Formula & System & Theory & Remark & Net s spin on the atom (in its PAW sphere) [electrons] & Net p spin on the atom (in its PAW sphere) [electrons] & Net d spin on the atom (in its PAW sphere) [electrons] \\
\hline
a-InGaZnO$_4$ & In atom (neighbours O at 2.05, 2.06, 2.15 and 2.26 Å; H at 1.87 Å; nearest metal Ga at 3.10 Å; 1.87 Å from the defect) at an O vacancy holding two H (charge +1; as two H on metals; the missing O was bonded to 2 In, 1 Ga and 1 Zn; nearest metals In at 2.1 Å, Zn at 2.2 Å, Ga at 2.3 Å, In at 2.7 Å and Zn at 3.1 Å) & r2SCAN meta-GGA & a learned potential made the glass; the structure isn't a minimum in HSE06; this form is never the stable one in HSE06 & 0.003 & 0.005 & 0.001 \\